Simulation summary

Calculations on the (210) cubic CuCr$_2$S$_4$ surface (space group Fd$\bar{3}$m, cubic) with r2SCAN yield a surface formation energy of 0.93 J m⁻².
With r2SCAN, we obtain for the (10$\bar{1}$1) trigonal Li$_2$CdGe$_3$ surface (space group P3m1, trigonal) a surface formation energy of 0.47 J m⁻².
Calculations on the (210) surface of MgSnN2 (space group Pna21) with r2SCAN (remark: may be polar) yield a surface formation energy of 1.88 J m⁻².
Calculations on the (110) cubic Hg$_7$BeSe$_8$ surface (space group F$\bar{4}$3m, cubic) with r2SCAN+rVV10 yield a surface formation energy of 0.29 J m⁻².
Calculations on the (011) monoclinic AgGaS$_2$ surface (space group P2/m, monoclinic) with r2SCAN yield a surface formation energy of 0.31 J m⁻².
Experimentally, ZrO2 (tetragonal, P42/nmc) has a mean surface energy of 0.9 J/m² (powder, nanostructure, surface enthalpy, nanocrystalline, area from XRD crystallite size, oxide melt solution calorimetry). Calculations on the (102) t-ZrO$_2$ surface with r2SCAN yield a surface formation energy of 1.24 J m⁻².
Calculations on the (110) surface of VMo (space group Pm-3m) with r2SCAN yield a surface formation energy of 2.90 J m⁻².
Calculations on the (10$\bar{1}$1) hexagonal SrSc$_{12}$S$_{19}$ surface (space group P6$_3$/mmc, hexagonal) with r2SCAN (remark: perhaps lowered by a distortion) yield a surface formation energy of 0.70 J m⁻².
With r2SCAN, we obtain for the (112) triclinic Ca$_3$YAlTi$_3$O$_{12}$ surface (space group P1, triclinic) a surface formation energy of 1.39 J m⁻².
With r2SCAN, we obtain for the (100) orthorhombic Ca$_2$Ni$_2$O$_5$ surface (space group Pbam, orthorhombic) a surface formation energy of 1.27 J m⁻².
With r2SCAN+rVV10, we obtain for the (001) orthorhombic Tl$_4$In$_2$Se$_5$ surface (space group Pna2$_1$, orthorhombic) a surface formation energy of 0.29 J m⁻².
Calculations on the (02$\bar{2}$1) rhombohedral Hf$_2$TiNi$_9$ surface (space group R$\bar{3}$m, rhombohedral) (no spin) with r2SCAN yield a surface formation energy of 2.45 J m⁻².
With r2SCAN, we obtain for the (001) tetragonal Mn$_2$FeS$_3$ surface (space group I4/mmm, tetragonal) a surface formation energy of 0.42 J m⁻².
Calculations on the (0001) rhombohedral InSnTe surface (space group R$\bar{3}$m, rhombohedral) with r2SCAN+rVV10 yield a surface formation energy of 0.12 J m⁻².
With r2SCAN+rVV10, we obtain for the (110) cubic TiMnRuGa surface (space group F$\bar{4}$3m, cubic) a surface formation energy of 2.16 J m⁻².
Calculations on the (11$\bar{2}$0) trigonal B$_5$C$_2$N$_5$ surface (space group P3m1, trigonal) with r2SCAN yield a surface formation energy of 3.38 J m⁻².
With r2SCAN+U, we obtain for the (0001) trigonal MnFe$_6$In$_4$SnO$_{18}$ surface (space group P312, trigonal) (remark: may be polar) a surface formation energy of 1.02 J m⁻².
Calculations on the (001) monoclinic LiLa$_4$ScTiO$_{10}$ surface (space group P2$_1$, monoclinic) with r2SCAN yield a surface formation energy of 0.95 J m⁻².
Calculations on the (110) monoclinic Sr$_3$BiMnFeTa$_2$O$_{12}$ surface (space group Cc, monoclinic) with r2SCAN yield a surface formation energy of 1.11 J m⁻².
Calculations on the (001) surface of monoclinic K5RbSi6B18 (space group Cm) with r2SCAN (remark: may be polar) yield a surface formation energy of 0.82 J m⁻².
Calculations on the (110) cubic Nb$_4$Mn$_8$Sn$_3$Ge surface (space group Pm$\bar{3}$m, cubic) with r2SCAN yield a surface formation energy of 1.39 J m⁻².
Calculations on the (132) orthorhombic PdSi$_2$P$_3$ surface (space group Imm2, orthorhombic) with r2SCAN yield a surface formation energy of 0.84 J m⁻².
Calculations on the (0001) hexagonal Ni$_{12}$Ga$_7$GeAs$_4$ surface (space group P$\bar{6}$m2, hexagonal) (no spin) with r2SCAN yield a surface formation energy of 1.20 J m⁻².
With r2SCAN+rVV10, we obtain for the (10-11) surface of RbTiTe2 (space group R-3m) a surface formation energy of 0.35 J m⁻².
Calculations on the (111) surface of MnAl3N4 (space group Cm) with r2SCAN (remark: may be polar) yield a surface formation energy of 1.94 J m⁻².
With r2SCAN, we obtain for the (210) cubic Li$_6$BeI$_8$ surface (space group Fm$\bar{3}$m, cubic) (remark: perhaps lowered by a distortion) a surface formation energy of 0.07 J m⁻².
Calculations on the (101) tetragonal YCoC surface (space group P4$_2$/mmc, tetragonal) with r2SCAN yield a surface formation energy of 1.90 J m⁻².
Calculations on the (331) cubic SrHgSn surface (space group F$\bar{4}$3m, cubic) with r2SCAN+rVV10 yield a surface formation energy of 0.84 J m⁻².
Calculations on the (103) tetragonal NaCdP surface (space group P4/nmm, tetragonal) with r2SCAN yield a surface formation energy of 0.48 J m⁻².
With r2SCAN, we obtain for the (012) orthorhombic MnPd$_2$Zn surface (space group Pmma, orthorhombic) a surface formation energy of 1.47 J m⁻².
With r2SCAN, we obtain for the (101) tetragonal Mn$_4$PdPt$_3$ surface (space group I4/mmm, tetragonal) a surface formation energy of 1.71 J m⁻².
Calculations on the (0001) rhombohedral Ba$_4$Os$_3$O$_{12}$ surface (space group R$\bar{3}$m, rhombohedral) with r2SCAN yield a surface formation energy of 0.48 J m⁻².